Within HSEsol, a 2D sheet of TiSn2S3Se3 is found to have a calculated smallest direct gap of 1.312 eV.

Within WC, fcc Ag is found to have a density of states within about 0.2 eV of the Fermi level of 0.263 states/eV per atom and a mean Fermi velocity of 14.20 10⁵ m/s.

Within PBE, ordered Hf0.25Zr0.75O2 in Amm2 (pressurized to 10 GPa) is found to have a mean electron effective mass of 0.81 electron masses.

Within LDA, Ga2PSb in P-4m2 is found to have a formation energy of -0.2 eV per atom.

ordered Ge0.5Sn0.5PbC in Imm2 was studied in PBEsol, where its volume equals 21 Å³ per atom.

Within MACE-MPA-0 (machine-learned potential), MgZnO2 in R-3m (+1% uniaxial strain along [11-20], other dimensions held) is found to have a lowest optical phonon at the zone centre (negative if imaginary) of 101.2 cm⁻¹.

ordered GeS0.25Se0.5Te0.25 in Pm ([100] axis strained uniaxially by +2%) was studied in rev-vdW-DF2, where its energy relative to the unstrained cell equals 0.555 meV/atom and its uniaxial stress, positive in tension equals 0.375 GPa.

ordered Ge0.5Si0.5O2 in P21 was studied in PBEsol, where its formation energy equals -2.3 eV per atom.

CoNiC2O6 in R-3 was studied in PET-OMat-S (machine-learned potential), where its volume equals 10 Å³ per atom.

MgPbO2 in Amm2 was studied in LDA, where its calculated smallest direct gap equals 1.196 eV.

Zn3Bi2S2Cl8 in C2/m (under biaxial strain of -0.5% in the (001) plane) was studied in PBE+D3(BJ), where its longest distance from Bi to its first shell of neighbours equals 3.063 Å and its strain normal to the (001) plane equals 0.447 %.

Within PBE, ordered GaP0.6As0.4 in R3m ([1-100] axis strained uniaxially by -3%) is found to have a hole mass (harmonic mean over directions) of 0.152 m_e, an energy relative to the unstrained cell of 7.762 meV/atom and a uniaxial stress, positive in tension of -3.671 GPa.

CoNi3Si8 in Pm-3m was studied in PBE, where its lattice constant a equals 5.407 Å, its density equals 4.828 g/cm³ and its mean distance to the nearest neighbour equals 2.329 Å.

Sr2ZrVS6 in P-3m1 was studied in PBE, where its net magnetic moment equals 0.1 μB per atom.

ordered AlAs0.75Sb0.25 in Cm was studied in PBEsol, where its hole mass (harmonic mean over directions) equals 0.222 m_e.

TaMoN2 in P63/mmc (under biaxial strain of +1.5% in the (10-10) plane, other dimensions fixed) was studied in r2SCAN, where its density of states within about 0.2 eV of the Fermi level equals 0.257 states/eV per atom, its energy relative to the unstrained cell equals 12.86 meV/atom and its mean in-plane stress, positive in tension equals 12.93 GPa.